Computed values

With PBEsol, we obtain for AlCu₂Sr₂ (R3̄m, No. 166) (-1.2% biaxial strain in the (0001) plane) a volume of 28 Å³/atom.
Calculations on InCuAu₂ (P4/mmm, No. 123) with r²SCAN-L (remark: doubtful: it includes the strain energy of another functional's geometry) yield a formation energy of -0.1 eV/atom.